compound, space group, system, method, result
hcp Fe, -, "Co_Fe, 1/36 substitution", r2SCAN, density of states within about 0.4 eV of the Fermi energy 0.961 states/eV per atom; spin polarization near EF -72.56 %; net magnetic moment of the simulation cell (spin only) 97.41 Bohr magnetons; largest atomic spin magnetic moment 2.856 Bohr magnetons
Mo₃N₂, R-3m, "P_N, 1/14 substitution", vdW-DF2, density of states within about 0.4 eV of the Fermi energy 0.564 states/eV per atom